Simulation summary

Sn3Fe2Mn in Cmmm, no. 65; r2SCAN meta-GGA; d(log moment)/d(log volume) 1.24; bulk modulus B 67.0 GPa
Fe5Si in C2/m, no. 12; r2SCAN meta-GGA; d(log moment)/d(log volume) 0.74; bulk modulus B 172 GPa
BaCo2Ge2 in I4/mmm; r2SCAN meta-GGA; d(log moment)/d(log volume) 1.64; bulk modulus B 56.7 GPa
Mn6Mg4BaO15 in Im-3m, no. 229; r2SCAN+U; d(log moment)/d(log volume) 0.27; bulk modulus B 137 GPa
Ba4LaZr3O12 in Im-3m; r2SCAN meta-GGA; d(log moment)/d(log volume) 0.44; bulk modulus B 129 GPa
Ni4TiP2 in P42/mnm, no. 136; r2SCAN meta-GGA; d(log moment)/d(log volume) 7.19; bulk modulus B 207 GPa
TiZr2 in Cmcm, no. 63; r2SCAN meta-GGA; d(log moment)/d(log volume) 20.1; bulk modulus B 90.8 GPa
V4SiSb2 in I4/mcm, no. 140; r2SCAN meta-GGA; d(log moment)/d(log volume) 2.81; bulk modulus B 88.2 GPa